Calculated properties

zinc-blende Si₀.₅Ge₀.₅ in F4̄3m, No. 216 was studied in LDA, where its elastic Debye temperature equals 471.2 K.
rhombohedral Bi₃SbSn₄O₁₄ in R3̄m, No. 166 was studied in SevenNet-0 (machine-learned potential), where its elastic Debye temperature equals 400.7 K.